With DFT-PBEsol, we obtain for HgZn₄Se₄Te (space group Imm2) a ΔH_f of -0.52 eV atom⁻¹. Calculations on RbAlBrCl5 (space group P1) with vdW-DF3-opt1 yield a ΔH_f of -1.54 eV atom⁻¹. With DFT-HSE06, we obtain for CaNi (space group P6₃/mmc) a ΔH_f of 0.01 eV atom⁻¹. Calculations on Mg₃ZnO₄ (space group Pmm2) with optB86b-vdW (remark: doubtful: it includes the strain energy of another functional's geometry) yield a ΔH_f of -2.57 eV atom⁻¹. Calculations on Ba₄Y₃BiO₁₀ (space group P1) with DFT (LDA) (remark: doubtful: it includes the strain energy of another functional's geometry) yield a ΔH_f of -3.09 eV atom⁻¹. Calculations on Ba₂TiGeO₆ (space group Fm3̄m) with DFT-r2SCAN yield a ΔH_f of -2.89 eV atom⁻¹. Calculations on B₅PAs₃Sb (space group R3m) with PET-OMat-S (machine-learned potential) yield a ΔH_f of 0.06 eV atom⁻¹. With DFT-HSE06, we obtain for SrCo₂Al₃ (space group P6/mmm) a ΔH_f of -0.04 eV atom⁻¹. With DFT-PBEsol, we obtain for MgYPt₂Si₂ (space group P3̄m1) a ΔH_f of -0.98 eV atom⁻¹. Calculations on Ga₄SnAs₂Se (space group I4̄2m) with PET-MAD-S 1.6 (machine-learned potential) yield a ΔH_f of -0.32 eV atom⁻¹. Calculations on KNa₂AsO₄ (space group I4̄2m) with DFT-r2SCAN yield a ΔH_f of -1.92 eV atom⁻¹. With MS-PBEl, we obtain for Sn₃PtS₇Te (space group R3m) a ΔH_f of -0.29 eV atom⁻¹. With RPA@r2SCAN, we obtain for LiHfNO (space group Pmmn) (remark: doubtful: it includes the strain energy of another functional's geometry) a ΔH_f of -2.32 eV atom⁻¹. Calculations on Y₂PtZn (space group P4/mmm) with DFT-HSE06 yield a ΔH_f of -0.89 eV atom⁻¹. Calculations on Sc₂AlIn₃Se₆ (space group Cm) with BEEF-vdW yield a ΔH_f of -0.99 eV atom⁻¹. Calculations on LiAgIn2Se3Te (space group P1) with N12 (remark: doubtful: it includes the strain energy of another functional's geometry) yield a ΔH_f of -0.51 eV atom⁻¹. With DFT-r2SCAN, we obtain for Sr₂HgAs₂ (space group Cmc2₁) a ΔH_f of -1.07 eV atom⁻¹. With DFT-PBEsol, we obtain for LaInF₆ (space group Fm3̄m) a ΔH_f of -3.30 eV atom⁻¹. Calculations on Hf4N (space group Cmmm) with DFT-PBEsol yield a ΔH_f of -0.78 eV atom⁻¹. Calculations on WHfTiO₆ (space group P1) with MS-B86bl (remark: doubtful: it includes the strain energy of another functional's geometry) yield a ΔH_f of -2.39 eV atom⁻¹. With r2SCAN+SOC, we obtain for chalcopyrite AgAlSe2 (space group I-42d) (remark: doubtful: it includes the strain energy of another functional's geometry) a ΔH_f of -0.74 eV atom⁻¹. With DFT-r2SCAN, we obtain for ScAu₃Al₂ (space group P4/mmm) a ΔH_f of -0.53 eV atom⁻¹. Calculations on SrCa₃Pt₆Cu₂ (space group R3m) with r2SCAN+SOC (remark: doubtful: it includes the strain energy of another functional's geometry) yield a ΔH_f of -0.83 eV atom⁻¹. With DFT-HSE06, we obtain for Ta₂GeP (space group Pc) a ΔH_f of -0.57 eV atom⁻¹. Calculations on MgCd₃SeTe₃ (space group Amm2) with DFT-r2SCAN yield a ΔH_f of -0.73 eV atom⁻¹. Calculations on GaZn₂Ge (space group R3m) with DFT-r2SCAN yield a ΔH_f of 0.19 eV atom⁻¹. Calculations on W₂RuCu (space group Cmmm) with rSCAN yield a ΔH_f of 0.22 eV atom⁻¹. With r2SCAN+rVV10, we obtain for WSn₃S₆Te₂ (space group P3m1) a ΔH_f of -0.25 eV atom⁻¹. With RPA@r2SCAN, we obtain for HfRu₂Ge (space group P4/mmm) a ΔH_f of -0.63 eV atom⁻¹. Calculations on W₃Ru (space group Immm) with r2SCAN+rVV10 (remark: doubtful: it includes the strain energy of another functional's geometry) yield a ΔH_f of 0.16 eV atom⁻¹. Calculations on HfW2N (space group Cmmm) with MS2 (remark: doubtful: it includes the strain energy of another functional's geometry) yield a ΔH_f of -0.30 eV atom⁻¹. With DFT-PBEsol, we obtain for BaSiClF5 (space group I4mm) a ΔH_f of -3.21 eV atom⁻¹.